Calculated properties

r2SCAN-D4/SMD//B3LYP-D4 run on Si-Ge bond oxidation in SiGe (modeled as a Si(GeH3)(SiH3)(OH)-GeH3 cluster) by peracetic acid (PAA) in aqueous solution, with 3 extra water molecules treated explicitly, 1 mol L⁻¹ etchant, oxidation via a multistep mechanism (remark: this method missed its lab check; ωB97M-V's barriers for Ge and SiGe are far above those from measured etch rates) finished: Gibbs free energy barrier at 25 °C (largest rise from the reactants or any preceding minimum) = 63.6 kJ mol⁻¹, lg(k/s⁻¹) per bond from Eyring theory at 25 °C and c(etchant) = 1 mol/L = 1.6
LC-ωPBE-D3(BJ)/SMD//B3LYP-D4 run on the aqueous cleavage of the Si-Si bond of SiH(OH)-Si on an edge of a ten-atom cage cut from silicon and capped with H, as on a (100) face (a cluster model of silicon) by acid hydrolysis with H3O⁺, 3 further explicit waters, etchant at 1 mol/L, an alternative to the lowest path found, direct path with no adduct (remark: this method missed its lab check; probably too high, as the hydronium must stay beside the bond) finished: Gibbs free energy barrier at 25 °C (largest rise from the reactants or any preceding minimum) = 158.7 kJ mol⁻¹
LC-ωPBE-D3(BJ)/SMD//B3LYP-D4 run on Si-Si cleavage by F⁻(aq) in SiGe modeled as the SiF3-Si(SiH3)(GeH3)2 cluster, extra explicit waters: 3, etchant: 1 M, mechanism: associative (remark: this method missed its lab check) finished: Gibbs free energy barrier at 25 °C (largest rise from the reactants or any preceding minimum) = 68.2 kJ mol⁻¹, lg(k/s⁻¹) per bond from Eyring theory at 25 °C and c(etchant) = 1 mol/L = 0.8
PBE0-D3(BJ)/SMD//B3LYP-D4 run on Sn–O bond cleavage in Sn(OH)3-OSn(OH)3 (a cluster model of SnO2) by HF in aqueous solution, 6 extra explicit H2O, [etchant] = 1 M, incoming ligand coordinates to the metal first (remark: this method missed its lab check; the vibrations don't confirm a saddle; the metal has fewer neighbors than in many solids, so may react far more easily than its film; the metal may hold too few waters; ωB97M-V's barriers on metals are below measured ones; forms with a further bridge, which can be much lower, were left out) finished: Gibbs free energy barrier at 25 °C (largest rise from the reactants or any preceding minimum) = 48.8 kJ mol⁻¹, lg(k/s⁻¹) per bond from Eyring theory at 25 °C and c(etchant) = 1 mol/L = 4.2
LC-ωPBE-D3(BJ)/SMD//B3LYP-D4 run on Si-Si bond cleavage in SiF3-SiH2SiH3 (a cluster model of silicon) by F⁻ in aqueous solution, extra explicit waters: 3, etchant: 1 M, mechanism: associative (remark: this method missed its lab check) finished: Gibbs free energy barrier at 25 °C (largest rise from the reactants or any preceding minimum) = 88.1 kJ mol⁻¹, lg(k/s⁻¹) per bond from Eyring theory at 25 °C and c(etchant) = 1 mol/L = -2.6
PBE0-D3(BJ)/SMD//B3LYP-D4 run on neutral Ti–O bond hydrolysis in Ti(OH)3–OTi(OH)3 (TiO2 cluster model) in water, no additional explicit waters, 1 M etchant, hydrolysis path (remark: this method missed its lab check; the metal has fewer neighbors than in many solids, so may react far more easily than its film; the metal may hold too few waters; ωB97M-V's barriers on metals are below measured ones; forms with a further bridge, which can be much lower, were left out) finished: Gibbs free energy barrier at 25 °C (largest rise from the reactants or any preceding minimum) = 48.8 kJ mol⁻¹, log10(k_Eyring/s⁻¹) per bond at 25 °C in pure water = 4.2
LC-ωPBE-D3(BJ)/SMD//B3LYP-D4 run on oxidation of the Ge–H bond in the SiGe cluster model GeH(SiH3)2–H by HO2⁻ in water, 3 additional explicit water molecules, 1 M etchant, single-step oxidation (remark: this method missed its lab check; ωB97M-V's barriers for Ge and SiGe are far above those from measured etch rates) finished: Gibbs free energy barrier at 25 °C (largest rise from the reactants or any preceding minimum) = 153.7 kJ mol⁻¹, lg(k/s⁻¹) per bond from Eyring theory at 25 °C and c(etchant) = 1 mol/L = -14.1
PBE0-D3(BJ)/SMD//B3LYP-D4 run on aqueous cleavage of the Si-N bond of Si(SiH3)(NH2)2-NHSiH3 (a cluster model of silicon-rich nitride) by HF with H3O⁺, +3 explicit H2O, [etchant] = 1 mol/L, preassociated, alternative path 2 (not the lowest), associative (remark: this method missed its lab check; rough, as a constrained structure stands in for a saddle; ωB97M-V's Si-N barriers are far below those from measured etch rates) finished: Gibbs free energy barrier at 25 °C (largest rise from the reactants or any preceding minimum) = 46.1 kJ mol⁻¹
PBE0-D3(BJ)/SMD//B3LYP-D4 run on H2O2-mediated oxidation of the Si-Si bond of SiF3-SiF3 (cluster model for Si) in water, microsolvated by 3 additional H2O, etchant at 1 M, multistep oxidative route, not the lowest identified (remark: this method missed its lab check) finished: Gibbs free energy barrier at 25 °C (largest rise from the reactants or any preceding minimum) = 14.8 kJ mol⁻¹
ωB97M-V/C-PCM//B3LYP-D4 run on reaction in which H2O2 oxidizes the Si-Si bond of the silicon model cluster SiH2(SiH3)-SiH3 in water, microsolvated by 2 additional H2O, etchant at 1 M, multistep oxidative route, not the lowest identified (remark: this method missed its lab check; a structure keeps a stray imaginary mode) finished: Gibbs free energy barrier at 25 °C (largest rise from the reactants or any preceding minimum) = 129.2 kJ mol⁻¹
r2SCAN-D4/SMD//B3LYP-D4 run on reaction Si(SiH3)(OH)2-SiH3 + H2O (Si-Si cleavage, aqueous, Si cluster model), microsolvated with 1 extra H2O, in neat H2O, associative (via adduct) (remark: this method missed its lab check) finished: Gibbs free energy barrier at 25 °C (largest rise from the reactants or any preceding minimum) = 106.7 kJ mol⁻¹, log10(k_Eyring/s⁻¹) per bond at 25 °C in pure water = -5.9
ωB97M-V/C-PCM//B3LYP-D4 run on aqueous oxidation of the Si-H bond of Si-H on the dimer of a nine-atom cage cut from Si(100) and capped with H (a cluster model of silicon) by H2SO5, microsolvated by 3 additional waters, 1 M etchant with its components preassociated, oxidation in a single step (remark: this method missed its lab check; B3LYP-D4 and ωB97M-V disagree, so the saddle may be misplaced; probably too high, as this functional overestimates saddles with a long O-O bond) finished: Gibbs free energy barrier at 25 °C (largest rise from the reactants or any preceding minimum) = 146.1 kJ mol⁻¹, lg(k/s⁻¹) per bond from Eyring theory at 25 °C and c(preassociated etchant) = 1 mol/L = -12.8
ωB97M-V/C-PCM//B3LYP-D4 run on acid hydrolysis of the Ge–O bond in the GeO2 cluster model Ge(OH)3-OGe(OH)3 by aqueous H3O⁺, extra explicit waters: 4, etchant: 1 M, mechanism: associative (remark: this method missed its lab check; probably too high, as the hydronium must stay beside the bond) finished: Gibbs free energy barrier at 25 °C (largest rise from the reactants or any preceding minimum) = 55.2 kJ mol⁻¹, lg(k/s⁻¹) per bond from Eyring theory at 25 °C and c(etchant) = 1 mol/L = 3.1
LC-ωPBE-D3(BJ)/SMD//B3LYP-D4 run on NH3-assisted hydrolysis of the Si–Ge bond in the SiGe cluster model Si(OH)3-GeH3 in aqueous solution, 3 added explicit waters, c(etchant) = 1 mol/L, associative path instead of the lowest path located (remark: this method missed its lab check; ωB97M-V's barriers for Ge and SiGe are far above those from measured etch rates) finished: Gibbs free energy barrier at 25 °C (largest rise from the reactants or any preceding minimum) = 59.8 kJ mol⁻¹
PBE0-D3(BJ)/SMD//B3LYP-D4 run on aqueous OH⁻-induced Ge–Ge bond cleavage in Ge(OGeH3)(GeH3)2–GeH3, a cluster model for germanium beneath its native oxide, 3 additional explicit water molecules, 1 M etchant, direct pathway without adduct formation (remark: this method missed its lab check; ωB97M-V's barriers for Ge and SiGe are far above those from measured etch rates) finished: Gibbs free energy barrier at 25 °C (largest rise from the reactants or any preceding minimum) = 86.4 kJ mol⁻¹, lg(k/s⁻¹) per bond from Eyring theory at 25 °C and c(etchant) = 1 mol/L = -2.3
ωB97M-V/SMD//B3LYP-D4 run on the aqueous cleavage of the Zr-O bond of Zr(OSiH3)2(OH)-OSiH3 (a cluster model of a silicate of Zr) by HF, 3 further explicit waters, etchant at 1 mol/L, a path on which the metal first binds the new group (remark: this method missed its lab check; the metal has fewer neighbors than in many solids, so may react far more easily than its film; the metal may hold too few waters; ωB97M-V's barriers on metals are below measured ones; forms with a further bridge, which can be much lower, were left out) finished: Gibbs free energy barrier at 25 °C (largest rise from the reactants or any preceding minimum) = 56.5 kJ mol⁻¹, lg(k/s⁻¹) per bond from Eyring theory at 25 °C and c(etchant) = 1 mol/L = 2.9
DLPNO-CCSD(T)/CBS//B3LYP-D4 plus ωB97M-V/SMD solvation run on the aqueous cleavage of the Si-P bond of SiH2(OH)-PH2 (a cluster model of phosphorus-doped silicon) by HF with H3O⁺, 3 further explicit waters, etchant at 1 mol/L, its parts already together, associative path (remark: this method missed its lab check) finished: Gibbs free energy barrier at 25 °C (largest rise from the reactants or any preceding minimum) = 60.1 kJ mol⁻¹, lg(k/s⁻¹) per bond from Eyring theory at 25 °C and c(preassociated etchant) = 1 mol/L = 2.3
r2SCAN-D4/SMD//B3LYP-D4 run on GeH(SiH3)(OH)-SiH3 + HO2⁻ reaction in aqueous solution (Ge–Si bond oxidation, SiGe cluster model), with 3 extra water molecules treated explicitly, 1 mol L⁻¹ etchant, oxidation via a multistep mechanism (remark: this method missed its lab check; ωB97M-V's barriers for Ge and SiGe are far above those from measured etch rates) finished: ΔG‡ at 25 °C (maximum rise in G from the reactants or any prior on- or off-path minimum) = 21.8 kJ mol⁻¹
ωB97M-V/C-PCM//B3LYP-D4 run on splitting of Si(OH)F2-OH at its Si-O bond by H2F3⁻ dissolved in water, extra explicit waters: 3, etchant: 1 M, mechanism: associative (remark: this method missed its lab check) finished: Gibbs free energy barrier at 25 °C (largest rise from the reactants or any preceding minimum) = 33.9 kJ mol⁻¹, lg(k/s⁻¹) per bond from Eyring theory at 25 °C and c(etchant) = 1 mol/L = 6.9
LC-ωPBE-D3(BJ)/SMD//B3LYP-D4 run on aqueous cleavage of the Ga-O bond of Ga(OH)2(H2O)-OZn(OH)(H2O)2 (a cluster model of an oxide of In, Ga, Zn or Sn, such as IGZO or ITO) by oxalic acid, 3 extra explicit H2O, [etchant] = 1 M, incoming ligand coordinates to the metal first (remark: this method missed its lab check; the metal has fewer neighbors than in many solids, so may react far more easily than its film; the metal may hold too few waters; ωB97M-V's barriers on metals are below measured ones; forms with a further bridge, which can be much lower, were left out) finished: Gibbs free energy barrier at 25 °C (largest rise from the reactants or any preceding minimum) = 55.9 kJ mol⁻¹, lg(k/s⁻¹) per bond from Eyring theory at 25 °C and c(etchant) = 1 mol/L = 3.0
r2SCAN-D4/SMD//B3LYP-D4 run on the aqueous cleavage of the Si-N bond of SiCl(OH)2-NHSiH3 (a cluster model of nitride with leftover Cl) by two HF, 3 further explicit waters, etchant at 1 mol/L, its parts already together, associative path (remark: this method missed its lab check; ωB97M-V's Si-N barriers are far below those from measured etch rates) finished: Gibbs free energy barrier at 25 °C (largest rise from the reactants or any preceding minimum) = 43.9 kJ mol⁻¹, lg(k/s⁻¹) per bond from Eyring theory at 25 °C and c(preassociated etchant) = 1 mol/L = 5.1
ωB97M-V/SMD//B3LYP-D4 run on aqueous Si–N bond breaking in Si(NHSiH3)2(NH2)–NHSiH3 (model cluster for silicon nitride) by the HO2⁻ ion without breaking its O–O bond, extra explicit waters: 3, etchant: 1 M, mechanism: associative (remark: this method missed its lab check; ωB97M-V's Si-N barriers are far below those from measured etch rates) finished: Gibbs free energy barrier at 25 °C (largest rise from the reactants or any preceding minimum) = 53.3 kJ mol⁻¹, lg(k/s⁻¹) per bond from Eyring theory at 25 °C and c(etchant) = 1 mol/L = 3.4, base-10 logarithm of the second-order rate constant per bond in L/(mol·s) from the Eyring equation at 25 °C and infinite dilution = 3.4
ωB97M-V/C-PCM//B3LYP-D4 run on aqueous cleavage of the Ga-O bond of Ga(OH)2(H2O)-OSn(OH)3 (a cluster model of an oxide of In, Ga, Zn or Sn, such as IGZO or ITO) by water, hydrolytic cleavage in neat water with 3 additional explicit waters (remark: this method missed its lab check; the metal has fewer neighbors than in many solids, so may react far more easily than its film; the metal may hold too few waters; ωB97M-V's barriers on metals are below measured ones; forms with a further bridge, which can be much lower, were left out) finished: Gibbs free energy barrier at 25 °C (largest rise from the reactants or any preceding minimum) = 33.0 kJ mol⁻¹, log10(k_Eyring/s⁻¹) per bond at 25 °C in pure water = 7.0
ωB97M-V/C-PCM//B3LYP-D4 run on Si–O bond cleavage in SiF3-OSiH3 (a cluster model of SiO2) by H3PO4 in aqueous solution, no additional explicit H2O molecules, 1 mol/L etchant, associative route (remark: this method missed its lab check) finished: Gibbs free energy barrier at 25 °C (largest rise from the reactants or any preceding minimum) = 55.9 kJ mol⁻¹, lg(k/s⁻¹) per bond from Eyring theory at 25 °C and c(etchant) = 1 mol/L = 3.0